Calculated properties

- fluorinated bixbyite In2O3(111), with 3.4 bridging F per nm², surface In atom (bonded to 5 O, and to Cl of the adsorbate; 1.3 Å below the adsorbate-free surface's top heavy atom) beside reacted SiMe3Cl (split into C3H9FSi (with F from the slab, with no bond to the surface) and Cl (on In)), coverage 0.56 per nm²: r2SCAN+rVV10 (remark: other products may be lower) distance from In to its nearest bonded O neighbour 2.12 Å, largest bond length d(In–O) 2.27 Å, In–Cl(ads) bond length 2.75 Å